DFT results

PBEsol+SOC predicts that Fe substituting for Co (site 1 of 5) in Co5 Mn3 Ni2 in #99 (Fe doping level: 20%) (remark: not the ground state; doubtful) has a total spin moment m_s of the cell of 9.092 μB.

DFT-r2SCAN predicts that a neutral Sn-site vacancy in Cd1 Ge1 O5 Sn1 in #15 (simulation box of 32 atoms) has a total spin moment m_s of the cell of 4 μB and a largest local magnetic moment (spin contribution) of 0.905 μB.

r²SCAN+D3(BJ)-ATM gives Sb substituting for S (next to 2 Be) in Be1 Hg1 S3 Zn1 in #44 (1/15 substitution) a total spin moment m_s of the cell of 1 μB and a largest local magnetic moment (spin contribution) of 0.165 μB.

DFT-PBEsol predicts that a neutral Li-site vacancy (site 2 of 2) in Fe1 Li1 O3 in #1 (simulation box of 30 atoms) (remark: not the ground state) has a total spin moment m_s of the cell of 17 μB and a largest local magnetic moment (spin contribution) of 2.090 μB.

vdW-DF-cx gives a neutral Pt-site vacancy in Fe1 Ir6 Pt1 in #123 (simulation box of 32 atoms) (remark: doubtful) a total spin moment m_s of the cell of 7.752 μB.

DFT-PBEsol gives Ni substituting for Ir in NaPbIrH6 in F-43m (1 in 4) (remark: doubtful) a total spin moment m_s of the cell of 0.407 μB and a largest local magnetic moment (spin contribution) of 0.133 μB.

DFT-PBEsol gives In substituting for Sn in beta-WSnO4 (1/4 substitution) a total spin moment m_s of the cell of 1 μB and a largest local magnetic moment (spin contribution) of 0.405 μB.

DFT-PBEsol predicts that Sb substituting for Ge (site 2 of 3) in Ge3 O8 Ti1 in #47 (1/9 substitution) (remark: doubtful) has a total spin moment m_s of the cell of 0.033 μB and a largest local magnetic moment (spin contribution) of 0.009 μB.

DFT-r2SCAN predicts that Rh substituting for Be in B3 beryllium sulfide (1/27 substitution) has a total spin moment m_s of the cell of 3 μB and a largest local magnetic moment (spin contribution) of 1.576 μB.

TASK predicts that a neutral Ca-site vacancy in Ca6 Ge1 O8 in #225 (simulation box of 30 atoms) has a total spin moment m_s of the cell of 2 μB and a largest local magnetic moment (spin contribution) of 0.336 μB.

WC predicts that P substituting for Se (site 2 of 3) in Cd1 Mg2 Se3 in #9 (1/18 substitution) has a total spin moment m_s of the cell of 1 μB and a largest local magnetic moment (spin contribution) of 0.529 μB.

DFT-r2SCAN gives a neutral Si vacancy (site 5 of 6) in SnGe3Si6 in Cm (30-atom cell) (remark: doubtful) a total spin moment m_s of the cell of 0.222 μB and a largest local magnetic moment (spin contribution) of 0.041 μB.

DFT-r2SCAN predicts that a neutral O-site vacancy (site 1 of 4) in iron phosphate in #2 (simulation box of 36 atoms) has a total spin moment m_s of the cell of 0.000 μB and a largest local magnetic moment (spin contribution) of 3.984 μB.

r²SCAN+D3(BJ)-ATM predicts that Zn substituting for Cu in As1 Cu1 O4 in #82 (1/4 substitution) has a total spin moment m_s of the cell of 1 μB and a largest local magnetic moment (spin contribution) of 0.159 μB.

DFT-r2SCAN gives Al substituting for Si in Gd2SiO5 in P21/c (1 in 4) a total spin moment m_s of the cell of 55 μB and a largest local magnetic moment (spin contribution) of 6.938 μB.

DD-RSH-CAM gives S substituting for F in Ca1 F6 Rb2 Zn1 in #225 (1/24 substitution) a total spin moment m_s of the cell of 1 μB.

r²SCAN+D3(BJ) gives Ru substituting for Os in Cs1 O4 Os1 Rb2 in #119 (1/4 substitution) a total spin moment m_s of the cell of 4 μB and a largest local magnetic moment (spin contribution) of 1.019 μB.

DFT-r2SCAN gives Cr substituting for In in CuInTe2 in I-42d (1 in 8) a total spin moment m_s of the cell of 3.082 μB and a largest local magnetic moment (spin contribution) of 3.727 μB.

vdW-DF-cx predicts that O substituting for Cl in Cs2SeF2Cl4 in I4/mmm (1 in 16) has a total spin moment m_s of the cell of 1 μB and a largest local magnetic moment (spin contribution) of 0.309 μB.

GAM gives As substituting for S in KScS2 in R-3m (1 in 14) a total spin moment m_s of the cell of 1 μB and a largest local magnetic moment (spin contribution) of 0.296 μB.

r²SCAN+rVV10 gives Cu substituting for Mg in Mg1 Rb2 Se4 Zn2 in #12 (1/4 substitution) a total spin moment m_s of the cell of 1 μB and a largest local magnetic moment (spin contribution) of 0.360 μB.

DFT-PBEsol gives H substituting for O (3-fold site) in BaMnS2O8 in R-3 (1 in 32) a total spin moment m_s of the cell of 19 μB and a largest local magnetic moment (spin contribution) of 4.344 μB.

DFT-PBEsol predicts that N substituting for O in copper sulfate in #112 (1/16 substitution) has a total spin moment m_s of the cell of 2.999 μB and a largest local magnetic moment (spin contribution) of 0.592 μB.

rVV10 predicts that B substituting for C (site 1 of 4) in pentafluorophenylsilver in #63 (B doping level: 8.33%) (remark: doubtful: two programs disagree under rVV10) has a total spin moment m_s of the cell of 0.500 μB.

BEEF-vdW predicts that a neutral Na-site vacancy (site 1 of 2) in Ga1 I4 Na3 in #139 (simulation box of 32 atoms) (remark: doubtful: the moment doesn't fit the electron count, so bands are partly filled on this k-mesh) has a total spin moment m_s of the cell of 0.542 μB and a largest local magnetic moment (spin contribution) of 0.039 μB.

MGGAC gives a neutral Pb-on-S antisite in Mg1 Pb1 S1 Se1 in #10 (simulation box of 32 atoms) a total spin moment m_s of the cell of 1.983 μB and a largest local magnetic moment (spin contribution) of 0.492 μB.

DFT-PBEsol gives Cl substituting for Se in BeAg2SnSe4 in I-4 (1 in 16) a total spin moment m_s of the cell of 0.926 μB and a largest local magnetic moment (spin contribution) of 0.156 μB.

DFT-r2SCAN predicts that Cd substituting for Ga in Ga3 O14 Sb1 Si2 Sr3 in #150 (Cd doping level: 16.7%) has a total spin moment m_s of the cell of 1 μB and a largest local magnetic moment (spin contribution) of 0.221 μB.

PBEsol+U gives Cr substituting for Cu in chalcopyrite copper aluminum disulfide in #122 (1/10 substitution) a total spin moment m_s of the cell of 5.003 μB and a largest local magnetic moment (spin contribution) of 4.292 μB.

WC predicts that Mg substituting for Na (11-fold site) in Co1 Na3 O2 in #136 (1/24 substitution) has a total spin moment m_s of the cell of 15.07 μB and a largest local magnetic moment (spin contribution) of 1.663 μB.

DFT-PBEsol predicts that O substituting for F (next to 1 Mg and 2 Mn) in F4 Mg1 Mn1 in #14 (1/24 substitution) has a total spin moment m_s of the cell of 1 μB and a largest local magnetic moment (spin contribution) of 4.298 μB.

r²SCAN+rVV10 predicts that a neutral Li-on-S antisite in Li2SO4 in Cmcm (42-atom cell) has a total spin moment m_s of the cell of 5 μB and a largest local magnetic moment (spin contribution) of 1.249 μB.